DFT results

Compound & Case & Functional & Remark & Lower limit of log10 of the uptake rate on Ru(0001) over that on hydroxylated cristobalite (250 °C) & Lower limit of log10 of the uptake rate on Ru(0001) over that on hydroxylated cristobalite (350 °C) & Upper limit of log10 of the uptake rate on Ru(0001) over that on hydroxylated cristobalite (250 °C) & Upper limit of log10 of the uptake rate on Ru(0001) over that on hydroxylated cristobalite (350 °C) \\
\hline
bare Ru(0001) versus α-cristobalite SiO2(101) with 4.9 single silanols per nm² & initial uptake of tricarbonyl(trimethylenemethane)ruthenium with no inhibitor, precursor pressure of 10 Pa & transition-state theory on r²SCAN+rVV10 (no better than guessing on published processes) & this method missed its lab check on sticking probabilities; first steps on ideal surfaces, not a film's selectivity; the limits are for a further step that takes 1 s or no time; this approach missed its lab check on selectivity; uptake on Ru(0001) may be too high; uptake on hydroxylated cristobalite may be too low & 10.6 & 9.7 & 12.3 & 13.1 \\